Calculated properties

Formula & Space group & Functional & Magnetic moment [Bohr magnetons per atom] \\
\hline
Ba3 Bi2 Se6 & C2/m, no. 12 & r²SCAN & 0.00 \\